{"formula": "YNbO3", "sg": "Pca21, orthorhombic", "xc": "r²SCAN+rVV10", "net moment [μB/atom]": 0.00}
{"formula": "ZrNb6", "sg": "R-3", "case": "(32-51) surface", "xc": "r²SCAN", "surface energy [J/m2]": 2.24}
{"formula": "Ba3Al6Ge2O16", "sg": "C2, monoclinic", "xc": "HSE06", "calculated band gap [eV]": 5.75}
{"formula": "thallous oxide (Tl2O)", "sg": "Fd-3m, cubic", "xc": "r²SCAN", "net moment [μB/atom]": 0.00}
{"formula": "ScZr3N4", "sg": "Pm-3m", "xc": "r²SCAN with the coupling to phonons", "Sommerfeld coefficient γ in r2SCAN, with any correction for spin-orbit coupling [mJ/(mol K²)]": 8.49}
{"formula": "La2AuGe3", "sg": "P-6m2", "xc": "r²SCAN", "shear modulus [GPa]": 35, "Young's modulus [GPa]": 92}
{"formula": "Mg4BeS5", "sg": "I-4", "case": "temperature: 300", "xc": "Boltzmann equation in PET-MAD, on a structure that the potential relaxed and DFT didn't", "share of the lattice thermal conductivity that is tunnelling between modes at 300 K by the Boltzmann equation in a learned potential [%]": 0.86, "share of the heat-carrying phonons' scattering that is by four-phonon collisions at 300 K by the Boltzmann equation in a learned potential [%]": 7.5, "free path beyond which half of the heat is carried at 300 K by the Boltzmann equation in a learned potential [nm]": 110.1, "lattice thermal conductivity along a at 300 K by the Boltzmann equation in a learned potential [W/(m K)]": 24.57, "lattice thermal conductivity along b at 300 K by the Boltzmann equation in a learned potential [W/(m K)]": 24.57, "lattice thermal conductivity along c at 300 K by the Boltzmann equation in a learned potential [W/(m K)]": 23.19}
{"formula": "La3Rh9SiB5", "sg": "P-62m, hexagonal", "xc": "r²SCAN", "phonon-limited resistivity at 300 K [μΩ cm]": 30.5}